A P$_{O}$ center in c-In$_{2}$O$_{3}$ (charge +2, spin 1/2, about C1 symmetry, nucleus: In with 4 O at 2.07 to 2.17 Å and 1 P at 2.36 Å, 2.36 Å from the atom with the most spin) was studied in hybrid DFT (HSE06) (remark: this charge is never the stable one), where its quadrupolar coupling constant C$_{Q}$ of ¹¹⁵In equals -175 MHz, its η$_{EFG}$ equals 0.15, its site spin magnetisation (Voronoi-cell integration) equals 0.005 electrons, its net s-electron spin within the atom's projector augmented-wave sphere equals -0.004 electrons, its l = 1 component of the spin population in the atom's PAW sphere equals -0.002 electrons and its d-orbital spin population in the atom's PAW sphere equals 0.003 electrons.
ZrO$_{2}$, tetragonal, S.G. P42/nmc, cation sites 9.38% Ga and 9.38% V (zero external stress, random alloy modelled by one Zr$_{26}$Ga$_{3}$V$_{3}$O$_{64}$ SQS) was studied in DFT-PBEsol (remark: not checked against measurements; the tetragonal cell is distorted, and is tetragonal only on average), where its tr(ε$_{∞}$)/3 equals 5.65.
Within DFT (r2SCAN), Cu_Si at the (114)[1$\bar{1}$0] symmetric tilt grain boundary in C11b WSi$_{2}$ (Si-site substitution at the loosest site, GB area per solute 0.82 nm²) (remark: not checked against measurements) is found to have a solute segregation energy, referenced to a substitutional site in bulk WSi$_{2}$ (negative values favour segregation) of -0.21 eV.
Within r²SCAN+rVV10, the reaction As(CH3)3(g) → As(CH3)2* + CH3* (dissociative adsorption; As(CH3)2 goes to the As atom and CH3 to the In atom) at two bonded surface atoms (bare In and bare As) on clean InAs(110) (1.57 nm² cell) is found to have a Bader net atomic charge on the reacting In atom, transition state of 0.89 e and a Bader net atomic charge on the reacting C atom, transition state of -0.34 e.
The reaction Ge-O + HBr → Ge-Br + H-O of one molecule with one Ge-O bond in amorphous GeO2 (at one 1.74 Å bond picked as typical, with the attacked Ge bonded to 4 O, and the leaving O to 2 Ge at an angle of 127° to the bond) was studied in PBE0-D3(BJ) on r²SCAN+rVV10 geometries (remark: the same calculation in r2SCAN+rVV10 missed its lab check on reaction energies; a learned potential made the glass; the attacked bond doesn't fully break), where its ΔE$_{rxn}$ (vs. free molecule + empty glass, negative = favourable) equals 0.39 eV.
The band of the rock of CH3 bonded to Ru and Si (the 2nd highest in wavenumber of 3 such; one mode per cell) at the reacting site before the step SiMe3* → SiMe2* + Me* (earlier: SiMe3(NMe2) dissociates at its bond to NMe2) on bare (0001)-oriented Ru (computational cell 1.0 nm² in area) was studied in rev-vdW-DF2 (remark: not checked against measurements), where its integrated IR absorption intensity per cell, polarised along the surface normal equals 0.0 km/mol.
Within rev-vdW-DF2, an ordered monolayer of the phosphonic acid C4H11O3P (R-PO(OH)2 → RPO3H* + H*, R = butyl, H* on a surface anion) on bare β-Ga$_{2}$O$_{3}$(010) (areal density 1.46 nm⁻², 1-molecule supercell) (remark: this kind of calculation missed its lab check; such tilts were far too large; protons moved, so the layer isn't quite the equation's product) is found to have an inclination of the molecular tails to the surface normal of 101 °.
Within harmonic transition-state theory on r²SCAN+rVV10//rev-vdW-DF2, the reaction Al(N(CH3)2)2* + RuCl4* → Al(N(CH3)2)2Cl* + RuCl3* on Al/Ru-terminated RuAl(110) (remark: the same calculation in rev-vdW-DF2 missed its lab check on barriers; the slab's lower magnetic state isn't used) is found to have a log10 of the forward rate constant in site⁻¹ s⁻¹ at 200 °C and unit coverages of 9.5, a log10 of the forward rate constant in site⁻¹ s⁻¹ at 300 °C and unit coverages of 10.1, a log10 of the forward rate constant in site⁻¹ s⁻¹ at 400 °C and unit coverages of 10.6 and a 300 °C reverse rate constant per site at unit coverages, log10(k/s⁻¹) of 8.7.
Within r²SCAN on r²SCAN+rVV10 geometries, one CO2 molecule in glassy As$_{2}$Se$_{3}$ (at one cell's bottleneck, in a ring of 9 As and 8 Se atoms, centred 2.72 Å from the nearest atom of the undisturbed glass, closest contact O to As 2.80 Å) (remark: not checked against measurements; a learned potential made the glass; a lower path may be missing) is found to have an activation energy for permeation, from the gas phase to the top of the easiest path through the glass of 1.13 eV and an E$_{TS}$ − E$_{min}$ for diffusion (TS: highest point of the easiest path through the glass, min: lowest-energy site) of 1.26 eV.
Within r²SCAN+rVV10, the reaction Si3H8(g) → SiH(SiH3)2* + H* (dissociative adsorption) at the two atoms of one dimer (bare Ge and bare Ge) on otherwise Cl-covered Ge(001)-2×1 (2.56 nm² cell) (remark: not checked against measurements) is found to have a precursor-state adsorption energy before reaction (negative = bound) of -0.90 eV and an energy of the product relative to the separated reactants of -1.89 eV.
The etch step *WO + *F → WOF(g) (the W is an adatom, and takes F from the terrace) on W(110) with 0.9×10¹⁴ F/cm² on its terrace (periodic surface cell, 1.13 nm² in area) was studied in r²SCAN+rVV10 (remark: not checked against measurements; the open-shell product is less sure), where its desorption energy of the gaseous product from its lowest adsorbed form found equals 6.48 eV.
The band of the antisymmetric Si-O stretch of O bonded to two Si (one mode per cell) at the reacting site after the step O-H* + SiMe3(OMe) → O-SiMe2(OMe)* + CH4 on α-cristobalite SiO$_{2}$(101) with a single-silanol density of 4.9 nm⁻² (computational cell 1.6 nm² in area) was studied in rev-vdW-DF2 (remark: not checked against measurements; the product may have lower forms), where its integrated IR absorption intensity per cell, polarised along the surface normal equals 340 km/mol.
a near-interface O vacancy in a-Al$_{2}$O$_{3}$/β-Ga$_{2}$O$_{3}$($\bar{2}$01) (β-Ga$_{2}$O$_{3}$ side of interface 1, 3.3 Å deep, site bound to 3 Ga atoms) was studied in hybrid DFT (HSE06) (remark: one site in one model), where its integrated spin density in charge state +1 equals 1 Bohr magnetons, its minimum Ga–Ga distance across the vacancy (q = +1) equals 3.37 Å and its maximum Hirshfeld spin moment on a single atom (Ga), charge state +1 equals 0.43 Bohr magnetons.
Within DD-PBE0 on HSE06 geometries, a nearest-neighbor V$_{P}$–Se$_{P}$ pair in zinc-blende InP (charge +1, spin 1/2, about C1 symmetry, nucleus: P with 4 In at 2.55 to 2.56 Å, 2.56 Å from the atom with the most spin) (remark: this charge is never the stable one) is found to have a site spin magnetisation (Voronoi-cell integration) of 0.053 electrons.
gaseous ReO3(NH2) (name: amidotrioxorhenium) was studied in G0W0@ωB97X-D3(BJ)//ωB97X-D3(BJ) (remark: not checked against measurements), where its binding energy of occupied level 13, counted from the highest, with levels of like energy grouped equals 29.7 eV.
Within DFT (r2SCAN), an In atom (bonded to 6 O; 3.92 Å from the defect) at an O vacancy (charge +2; the missing O was bonded to 2 In and 2 Zn; nearest metals In at 2.3 Å, In at 2.5 Å, Zn at 2.5 Å, Zn at 2.7 Å and Zn at 2.8 Å) in a-In–Ga–Zn–O with cation ratio In:Ga:Zn = 5:1:3 (remark: such values missed their lab check, which had only other elements; a learned potential made the glass; includes a lasting rearrangement of the glass) is found to have a QCC C_Q for In-115 of -251 MHz and a quadrupolar asymmetry of 0.43.